Crystal; Case; Functional; Remark; Result; measured
polar orthorhombic HfO2 (space group 29) with cation-site Ca at 3.12% and compensating O vacancies on 1.56% of the O sublattice; stress-free, one quasi-random Hf31CaO63 cell; HSE06 on r2SCAN+rVV10 geometries; not checked against measurements; calculated energy band gap (counting any defect levels) 5.2 eV; -
Mg-W co-doped wurtzite AlN with 37.5% Mg and 12.5% W on the cation sites; stress-free, one quasi-random Al24Mg18W6N48 cell; HSE06; this method missed its lab check; calculated energy band gap (counting any defect levels) 1.1 eV; -
wurtzite-type AlN with scandium substituted on 8.33% of the cation sites; (0001) film at 0% biaxial strain, one quasi-random Al44Sc4N48 cell, lowest unconstrained path found for polarization reversal in 48 formula units; HSE06 on r2SCAN+rVV10 geometries; -; calculated energy band gap (at the transition state) 4.9 eV; -
polar orthorhombic (space group No. 29) Hf0.5Zr0.5O2 co-substituted with Gd (6.25% of cation sites) and Si (3.12% of cation sites) plus compensating O-site vacancies (1.56% of O sites); stress-free, one quasi-random Zr15Hf14Gd2SiO63 cell, uniform polarization reversal with oxygen crossing the cation planes, through Pbcm; HSE06 on r2SCAN+rVV10 geometries; 4f levels left out; calculated energy band gap (at the transition state) 5.1 eV; -
Lu-doped layered hexagonal AlN (16.7% of cation sites, layers held flat); clamped to the wurtzite phase's (0001) plane at -1% biaxial strain, one quasi-random Al40Lu8N48 cell; HSE06 on r2SCAN+rVV10 geometries; this method missed its lab check; calculated energy band gap (counting any defect levels) 3.4 eV; -
SrTiO3 (perovskite); (001) film clamped to the lattice of SrMoO3, space group Ima2; PBEsol; not checked against measurements; calculated energy band gap 2.2 eV; -
monoclinic (P21/c) HfO2 with Al on 6.25% of the cation sites and compensating vacancies on 1.56% of the O sites; clamped to the polar phase's (001) plane at +1% biaxial strain, in its own lowest orientation, one quasi-random Hf30Al2O63 cell; HSE06 on r2SCAN+rVV10 geometries; not checked against measurements; calculated energy band gap (counting any defect levels) 5.7 eV; -
wurtzite-type AlN with scandium substituted on 16.7% of the cation sites; (0001) film at +1% biaxial strain, one quasi-random Al40Sc8N48 cell; PBEsol; the same calculation in HSE06 missed its lab check; calculated energy band gap (counting any defect levels) 3.5 eV; -
NaCl-type BaO; -; G0W0@PBEsol on r2SCAN+rVV10 geometries; not checked against measurements; calculated energy band gap 3.7 eV; band gap = 3.9 eV
Be-doped antipolar orthorhombic Pbca Hf0.5Zr0.5O2 with 3.12% Be on the cation sites and 1.56% charge-compensating O vacancies on the O sites; stress-free, one quasi-random Zr16Hf15BeO63 cell; PBEsol; not checked against measurements; calculated energy band gap (counting any defect levels) 3.9 eV; -
polar orthorhombic (Pca21) Hf0.5Zr0.5O2 with Ti on 12.5% of the cation sites; stress-free, one quasi-random Hf14Zr14Ti4O64 cell, uniform polarization reversal through the tetragonal structure; HSE06 on r2SCAN+rVV10 geometries; the tetragonal structure is distorted; calculated energy band gap (at the transition state) 4.7 eV; -
monoclinic (P21/c) Hf0.5Zr0.5O2 with Ge on 6.25% of the cation sites; clamped to the polar phase's (001) plane at +2% biaxial strain, in its own lowest orientation, one quasi-random Hf15Zr15Ge2O64 cell; PBEsol; not checked against measurements; calculated energy band gap (counting any defect levels) 3.5 eV; -
Ca-doped polar orthorhombic (Pca2_1) HfO2 with Ca on 3.12% of cation sites, compensating vacancies on 1.56% and uncompensated vacancies on 1.56% of the O sites; stress-free, one quasi-random Hf31CaO62 cell; r²SCAN; not checked against measurements; calculated energy band gap (counting any defect levels) 1.9 eV; -
tetragonal (P42/nmc) phase of ZrO2 doped with Zn on 9.38% of cation sites, with 4.69% of the O sites vacant for charge compensation; stress-free, one quasi-random Zr29Zn3O61 cell; r²SCAN; "not checked against measurements; the tetragonal cell is distorted, and is tetragonal only on average"; calculated energy band gap (counting any defect levels) 4.1 eV; -
P21/c ZrO2 with 9.38% of the cations replaced by Pb, charge-balanced by O vacancies at 4.69% site concentration; stress-free, one quasi-random Zr29Pb3O61 cell; HSE06; not checked against measurements; calculated energy band gap (counting any defect levels) 3.9 eV; -
tetragonal (P42/nmc) phase of Hf0.5Zr0.5O2 doped with Lu on 12.5% of cation sites, with 3.12% of the O sites vacant for charge compensation; stress-free, one quasi-random Hf14Zr14Lu4O62 cell; PBEsol; "not checked against measurements; the tetragonal cell is distorted, and is tetragonal only on average"; calculated energy band gap (counting any defect levels) 3.9 eV; -
wurtzite-type AlN with neodymium substituted on 16.7% of the cation sites; stress-free, one quasi-random Al40Nd8N48 cell, uniform polarization reversal through the layered hexagonal structure; HSE06 on r2SCAN+rVV10 geometries; 4f levels left out; calculated energy band gap (at the transition state) 3.0 eV; -
polar orthorhombic (Pca21) ZrO2 with Y on 3.12% of the cation sites and Nb on 3.12% of the cation sites; stress-free, one quasi-random Zr30YNbO64 cell, uniform polarization reversal through the tetragonal structure; HSE06 on r2SCAN+rVV10 geometries; -; calculated energy band gap (at the transition state) 4.9 eV; -
P21/c Hf0.5Zr0.5O2 with 6.25% of the cations replaced by Sm, charge-balanced by O vacancies at 1.56% site concentration; stress-free, one quasi-random Hf15Zr15Sm2O63 cell; HSE06; "not checked against measurements; 4f levels left out"; calculated energy band gap (counting any defect levels) 5.4 eV; -
rock salt AlN with Mg on 4.17% of the cation sites and Si on 4.17% of the cation sites; stress-free, one quasi-random Al44Mg2Si2N48 cell; HSE06 on r2SCAN+rVV10 geometries; this method missed its lab check; calculated energy band gap (counting any defect levels) 5.3 eV; -
polar orthorhombic ZrO2 (space group 29) with cation-site Y at 6.25% and compensating O vacancies on 1.56% of the O sublattice; (001) film at +3% biaxial strain, one quasi-random Zr30Y2O63 cell; HSE06 on r2SCAN+rVV10 geometries; not checked against measurements; calculated energy band gap (counting any defect levels) 4.8 eV; -
wurtzite-type Al0.75Sc0.25N with yttrium substituted on 12.5% of the cation sites; stress-free, one quasi-random Al30Sc12Y6N48 cell; HSE06 on r2SCAN+rVV10 geometries; this method missed its lab check; calculated energy band gap (counting any defect levels) 4.4 eV; -
180° ferroelectric domain wall lying in the (21-30) plane of wurtzite AlP; an IDB* with a kink every 2½ cells, whose step moves those kinks, at -3% biaxial strain across the polar axis; r2SCAN+rVV10; "not checked against measurements; small changes of the gap are unreliable"; "calculated energy band gap (of a single domain, on the supercell's k-mesh) 2.1 eV; calculated energy band gap (with the walls, on the supercell's k-mesh) 2.2 eV; VBM position relative to the single-domain VBM -0.03 eV; Ec − Ec(single domain) 0.01 eV"; -
zinc-blende-type Al0.75Sc0.25N alloyed with In at a cation fraction of 12.5%; stress-free, one quasi-random Al30Sc12In6N48 cell; HSE06 on r2SCAN+rVV10 geometries; this method missed its lab check; calculated energy band gap (counting any defect levels) 4.0 eV; -
tetragonal (P42/nmc) Hf0.5Zr0.5O2 with La on 6.25% of the cation sites, Al on 6.25% of the cation sites and compensating vacancies on 3.12% of the O sites; stress-free, one quasi-random Hf14Zr14La2Al2O62 cell; HSE06 on r2SCAN+rVV10 geometries; "not checked against measurements; the tetragonal cell is distorted, and is tetragonal only on average"; calculated energy band gap (counting any defect levels) 5.5 eV; -
4-layer stack of BN in Ab Bc Ab Bc stacking; sites lettered from the bottom, anions in capitals; HSE06 on r2SCAN+rVV10 geometries; not checked against measurements; calculated energy band gap 5.7 eV; -
Mg-Ti co-doped wurtzite AlN with 12.5% Mg and 12.5% Ti on the cation sites; stress-free, one quasi-random Al36Mg6Ti6N48 cell; HSE06 on r2SCAN+rVV10 geometries; this method missed its lab check; calculated energy band gap (counting any defect levels) 2.6 eV; -
P21/c Hf0.5Zr0.5O2 with 6.25% of the cations replaced by Al, charge-balanced by O vacancies at 1.56% site concentration; clamped to the polar phase's (001) plane at +1% biaxial strain, in its own lowest orientation, one quasi-random Hf15Zr15Al2O63 cell; HSE06 on r2SCAN+rVV10 geometries; not checked against measurements; calculated energy band gap (counting any defect levels) 5.4 eV; -
rock salt-type AlN:Sc (27.1% of cations); stress-free, one quasi-random Al35Sc13N48 cell; HSE06 on r2SCAN+rVV10 geometries; this method missed its lab check; calculated energy band gap (counting any defect levels) 2.8 eV; -
perovskite SrTiO3 with 4 La for Sr and 4 Al for Ti in 8 formula units; one quasi-random cell, stress-free, space group Cc; PBEsol; not checked against measurements; calculated energy band gap 2.4 eV; -
polar orthorhombic (Pca21) Hf0.5Zr0.5O2 with Sc on 12.5% of the cation sites and compensating vacancies on 3.12% of the O sites; (001) film at 0% biaxial strain, one quasi-random Hf14Zr14Sc4O62 cell; HSE06 on r2SCAN+rVV10 geometries; not checked against measurements; calculated energy band gap (counting any defect levels) 5.2 eV; -
AlN in the NaCl (B1) structure containing 8.33% zinc and 4.17% tantalum on the metal sites; stress-free, one quasi-random Al42Zn4Ta2N48 cell; r2SCAN+rVV10; the same calculation in HSE06 missed its lab check; calculated energy band gap (counting any defect levels) 1.9 eV; -